According to DFT-r2SCAN, Ca3Pd7Al2 (R-3m) has an electron occupation of the 4d subshell per palladium atom of 9.5, a mean energy of the filled palladium 4d states measured from the Fermi level of -3.13 eV, an electron occupation of the 3p subshell per aluminum atom of 2.2 and a mean energy of the filled aluminum 3p states measured from the Fermi level of -3.66 eV.